Simulation summary

- the reaction N2H4* → NH2NH* + H* on Ru(0001) precovered with 2.0 CH2CHCHCH2 per nm², 1.02 nm² cell: harmonic transition-state theory on rev-vdW-DF2 (remark: this method missed its lab check on clean surfaces' barriers; any barrier to entering the layer is left out) base-10 logarithm of the reaction probability per incident gas molecule at 300 °C, if not blocked by the layer 0.0